Q: What does r2SCAN+rVV10 give for a single aluminum atom on the (110) face of copper?
A: The distance to the nearest Cu atom (at its lowest site) is 2.43 Å, the height above the clean surface's outermost atom (at its lowest site) is 1.19 Å, the Bader charge (at its lowest site) is 1.00 e and the magnitude of its Hirshfeld spin moment (at its lowest site) is 0.00 μB.